compound, space group, experiment, method, remark, maximum zone-center phonon frequency (no LO-TO splitting) [cm⁻¹]
tetragonal GeO₂, I4₁/amd, "GeO2 (rutile, P42/mnm): highest zone-centre phonon 870 cm⁻¹ (B2g Raman)", DFT (PBEsol), without LO-TO splitting, 797